Computed values

Task: estimate the MACE-MPA-0 (machine-learned potential) result for trigonal SnSi₇C₈ (space group P3m1) (under +6.75% shear between [112̄0] and [0001]).
Answer: strain-induced change in total energy 18.06 meV atom⁻¹ and shear stress σ_s 7.554 GPa

Task: estimate the DFT (PBEsol) result for RbYCdN2 (space group P222) (+1.2% biaxial strain in the (100) plane).
Answer: strain-induced change in total energy 1.862 meV atom⁻¹ and average in-plane stress (σ_xx + σ_yy)/2 (tensile > 0) 1.082 GPa

Q: What does PET-OMat-S+D3(BJ) (machine-learned potential) give for InGa3Se4 (space group P3m1) (+1.5% uniaxial strain along [11-20])?
A: The strain-induced change in total energy is 1.199 meV atom⁻¹ and the longitudinal stress in uniaxial tension (+) or compression (−) is 1.026 GPa.

Q: What does DFT (PBEsol) give for hexagonal MnB₂ (space group P6/mmm) ((0001) plane strained biaxially by +2.25%) (remark: doubtful)?
A: The strain-induced change in total energy is 13.47 meV atom⁻¹.

Q: What does MACE-MPA-0 (machine-learned potential) give for orthorhombic TiWO₅ (space group Amm2) ((010) plane strained biaxially by -1.5%) (remark: doubtful)?
A: The strain-induced change in total energy is 8.020 meV atom⁻¹ and the average in-plane stress (σ_xx + σ_yy)/2 (tensile > 0) is -6.470 GPa.

Task: estimate the GFN1-xTB (tight binding) result for rhombohedral GeSi₅N₈ (space group R3̄m) ((0001) plane strained biaxially by +1.6%).
Answer: strain-induced change in total energy 7.702 meV atom⁻¹ and average in-plane stress (σ_xx + σ_yy)/2 (tensile > 0) 8.129 GPa

Q: What does r2SCAN+D3(BJ) give for triclinic Sb₄SeTe₅ (space group P1) ((100) plane strained biaxially by +2%)?
A: The strain-induced change in total energy is 4.352 meV atom⁻¹ and the average in-plane stress (σ_xx + σ_yy)/2 (tensile > 0) is 1.069 GPa.

Q: What does DFT (PBEsol) give for monoclinic Mo₄Re (space group C2/m) ((001) plane strained biaxially by -0.5%) (remark: doubtful)?
A: The strain-induced change in total energy is 1.140 meV atom⁻¹.

Task: estimate the DFT (PBEsol) result for cubic perovskite KTaO₃ ((001) plane strained biaxially by -1.6%).
Answer: strain-induced change in total energy 11.29 meV atom⁻¹ and average in-plane stress (σ_xx + σ_yy)/2 (tensile > 0) -8.906 GPa

Task: estimate the PET-OMat-S+D3(BJ) (machine-learned potential) result for orthorhombic PbZrO₃ (space group Pnma) (under uniaxial strain of +3% in the [010] direction).
Answer: strain-induced change in total energy 6.164 meV atom⁻¹ and longitudinal stress in uniaxial tension (+) or compression (−) 4.647 GPa

Task: estimate the DFT (PBEsol) result for trigonal MgCdZnO₃ (space group P3̄m1) ((112̄0) plane strained biaxially by +2%).
Answer: strain-induced change in total energy 6.574 meV atom⁻¹ and average in-plane stress (σ_xx + σ_yy)/2 (tensile > 0) 5.267 GPa

Task: estimate the PET-OMat-S (machine-learned potential) result for TiTa3Nb2C3 (space group Cm) (+2% biaxial strain in the (001) plane).
Answer: strain-induced change in total energy 15.48 meV atom⁻¹ and average in-plane stress (σ_xx + σ_yy)/2 (tensile > 0) 8.575 GPa

Q: What does EAM (force field) give for orthorhombic Ti₂TaMo₃ (space group Cmmm) ((001) plane strained biaxially by -1%)?
A: The strain-induced change in total energy is 3.715 meV atom⁻¹ and the average in-plane stress (σ_xx + σ_yy)/2 (tensile > 0) is -3.665 GPa.

Q: What does r2SCAN meta-GGA give for monoclinic TaWMo₂ (space group P2/m) ((001) plane strained biaxially by +2%) (remark: doubtful)?
A: The strain-induced change in total energy is 16.72 meV atom⁻¹.

Task: estimate the rigid-ion Morse (force field) result for BaSrZr2O6 (space group P4/mmm) (+3.6% biaxial strain in the (001) plane, other dimensions held).
Answer: strain-induced change in total energy 47.21 meV atom⁻¹ and average in-plane stress (σ_xx + σ_yy)/2 (tensile > 0) 12.90 GPa

Q: What does vdW-DF-cx give for hexagonal H₄NF (under +4.5% shear between [11̄00] and [0001])?
A: The strain-induced change in total energy is 0.296 meV atom⁻¹ and the shear stress σ_s is 0.209 GPa.